Calculated properties

HfTa2O7 (C2/c) / r2SCAN+rVV10 / density 9.39 g/cm³ / energy above competing phases 67 meV/atom / cohesive energy 7.62 eV/atom
C15 LaPt2 (Fd-3m) / r2SCAN meta-GGA / density 14.68 g/cm³ / energy above competing phases 10 meV/atom / cohesive energy 6.25 eV/atom / states at Fermi level 0.30 per eV per atom